Computed values

- Sn2STe (space group Pm): DFT (PBE) mean distance from Sn to its nearest neighbour 2.671 Å
- Na6ZnAlSn (space group Cm), m/n superlattice, m = 1, n = 1: DFT (PBE) mean distance from Sn to its nearest neighbour 2.603 Å, mean distance from Al to its nearest neighbour 2.469 Å